Simulation summary

C2H8AtN (C2/m); N12; calculated band gap: 3.7 eV